At the hybrid DFT (HSE06) level, CsRbCu2F6 in I422 shows a computed energy band gap of 0.0 eV.
At the HISS level, Sc4As3S in Cmmm shows a computed energy band gap of 0.0 eV.
At the hybrid DFT (HSE06) level, zincblende Si₀.₅Sn₀.₅ (+1.5% (111) biaxial strain, out-of-plane dimension fixed) shows a computed energy band gap of 0.8 eV.
According to rev-vdW-DF2, InPd₃Ag₃Sb in Imm2 ((010)-plane biaxial strain: +2.4%) has a computed energy band gap of 0.0 eV.
At the DFT (r2SCAN) level, lanthanum chromate(V) in I4₁/a shows a computed energy band gap of 0.0 eV.
According to hybrid DFT (HSE06), Ba₂CN₂Cl₂ in C2/m has a computed energy band gap of 5.3 eV.
At the DFT (r2SCAN) level, ordered Ba₂.₅Sr₀.₅Ti₂O₇ in Amm2 (+1% uniaxial deformation along [001], cell otherwise fixed) shows a computed energy band gap of 2.3 eV.
According to GW (G0W0@r2SCAN), BiInCs₂I₆ in Fm3̄m ((111)-plane biaxial strain: +1.5%) has a computed energy band gap of 1.3 eV.
According to DFT (LDA), Rb3KZn2Pb2 in Pm (-2.25% biaxial strain in the (001) plane, other dimensions held) has a computed energy band gap of 0.2 eV.
At the r2SCAN+SOC level, NiPt₂Y in P4/mmm shows a computed energy band gap of 0.0 eV.
According to hybrid DFT (HSE06), Al₇P₂AsSb₄ in R3m has a computed energy band gap of 1.0 eV.
According to DFT (r2SCAN), GaTa₂C MAX phase in P6₃/mmc (P = 4 GPa) has a computed energy band gap of 0.0 eV.
According to DFT-PBEsol, Al₂Ir₃Sr in P6/mmm (at the lattice parameters of SrIr₃Ga₂) has a computed energy band gap of 0.0 eV.
At the hybrid DFT (HSE06) level, SnAg₂SrSe₄ in I4̄2m (remark: doubtful) shows a computed energy band gap of 0.4 eV.
At the PBEsol+DMFT level, lithium hexafluoromolybdate(IV) in P312 ((0001)-plane biaxial strain: -0.5%) shows a computed energy band gap of 1.3 eV.
According to revM06, BiTlCs₂Cl₆ in Fm3̄m has a computed energy band gap of 4.2 eV.
According to GW (G0W0@HSE06), Ge₂H₆O₂S in Cmcm has a computed energy band gap of 5.7 eV.
According to DFT-PBEsol, K3BAs2 in C2/c has a computed energy band gap of 1.4 eV.
At the evGW0@r2SCAN level, SiGe₅O₁₂ in Cm (P = 4.5 GPa) shows a computed energy band gap of 7.0 eV.
According to hybrid DFT (HSE06), Ag₂YbLiSb₂ in P3̄m1 ((0001)-plane biaxial strain: -1.5%) has a computed energy band gap of 0.0 eV.
According to hybrid DFT (HSE06), WHf₄N₄ in I4/m has a computed energy band gap of 0.0 eV.
According to HISS+SOC, C₆H₁₄N₂Te₁₀ in P1̄ (-2.4% uniaxial strain parallel to [100]) has a computed energy band gap of 1.3 eV.
At the GFN1-xTB (tight binding) level, 36H-SiC in P3m1 (+3% uniaxial strain along [0001]) shows a computed energy band gap of 2.1 eV. When unstrained SiC (4H, P63mc) is measured, the band gap is 3.2 eV (indirect).
According to HSE03, Sc3Rh2Pt in P4/mmm has a computed energy band gap of 0.0 eV.